First-principles data

1. atomic H adsorbed on Ru(10-15) precovered with 1.8 PhEt per nm², 1.69 nm² cell, PhEt: ethylbenzene: RPBE//rev-vdW-DF2 (remark: the same calculation in rev-vdW-DF2 missed its lab check on clean surfaces) E_form (ref. H2(g)) -0.40 eV
2. Mo(cyclo[CCHCHCHCH])Cp adsorbed on Mo(111): RPBE//rev-vdW-DF2 (remark: the same calculation in rev-vdW-DF2 missed its lab check) formation energy, ΔE_form, using solid Mo, CH4 gas and H2 gas as references 11.29 eV
3. interstitially incorporated O2 molecule in underdense amorphous InGaZnO4 (density 5.24 g cm⁻³), at a site beside a void where it rests at charge 0 as a triplet O2 molecule, with O bonded to no metal, and O bonded to no metal, Fermi level at the conduction band minimum, against O2 gas: r2SCAN meta-GGA (remark: a learned potential made the glass; not checked against measurements, and a related check on crystals missed; without dispersion; one site in one model) energy required to form the defect in charge state 0 0.00 eV, energy required to form the defect in charge state -1 0.09 eV, energy required to form the defect in charge state -2 0.05 eV